Calculated properties

With PBEsol+DMFT, we obtain for the (010) surface of Ni5Si (Cmmm, No. 65) (5.1 Å thick) a long-time d-shell moment in the paramagnet (maximum over sites) of 0.244 μB, a maximum short-time (τ = 0) d-shell moment of 1.009 μB and a mass enhancement m*/m of 1.974.
With DFT (LDA), we obtain for LuS6ScY2 (C2/m, No. 12) a mixing enthalpy with respect to Cmcm YLuS3 and Cmcm YScS3 of 1.430 meV atom⁻¹.
With r2SCAN+rVV10, we obtain for Nb substituting for Mo in CaMoO4 (I41/amd) (1 in 6) a total spin moment ms of the cell of 1 μB and a maximum local spin moment of 0.216 μB.
Calculations on the (110) surface of TiMnCoGe (F-43m) (6.1 Å film) with rev-vdW-DF2 yield a work function φ of 4.63 eV.
With DFT-PBEsol, we obtain for BaIn5Rh2 (Immm, No. 71) a density of electronic states g(E) within roughly 0.2 eV on either side of the Fermi level of 0.503 states/eV per atom, a Hill shear modulus of 26.03 GPa, a Hill-averaged Young's modulus of 68.89 GPa, a Poisson's ratio (Voigt–Reuss–Hill average) of 0.323, a polycrystalline P-wave velocity of 3.502 km/s and a vt (polycrystal) of 1.789 km/s.
Calculations on the (0001) surface of Ag8Cu (P-31m, No. 162) (20.8 Å thick) with DFT (LDA) yield a density of electronic states g(E) within roughly 0.2 eV on either side of the Fermi level of 0.288 states/eV per atom.
Calculations on the (10-10) surface of Rh2In2Sn (P-3m1) (11.5 Å film) with DFT (r2SCAN) yield an average nearest-neighbor distance ⟨dNN⟩ of 2.682 Å, a geometric slab thickness excluding atomic radii of 10.31 Å and a shortest interatomic distance of 2.581 Å.
With DFT (r2SCAN), we obtain for Cd substituting for Tl (site 2 of 2) in Tl2InBiBr6 (R3) (1 in 8) a cell parameter a of 8.098 Å, a lattice parameter c of 20.54 Å, a ⟨d⟩ from the doped site to its 6 NNs of 3.139 Å and a relative change in volume per atom of -1.236 %.
Calculations on the (11-20) surface of Bi2Cs2HgRb2 (R-3m, No. 166) (15.9 Å thick) with hybrid DFT (HSE06) yield a surface energy per unit area of 0.19 J/m².
Calculations on In8S3Se3Te2 (Cm, No. 8) with rVV10 yield a bulk modulus B0 of 27 GPa.
Calculations on Nb2P4Si4TaW (I4mm, No. 107) with rVV10 (remark: doubtful: it includes the strain energy of another functional's geometry) yield a mixing enthalpy with respect to P4mm TaNbSi2P2 and P4mm WNbSi2P2 of -5.367 meV atom⁻¹.
With BLYP, we obtain for the (100) surface of PdRh2 (I4/mmm, No. 139) (4.0 Å thick) a work function φ of 4.37 eV.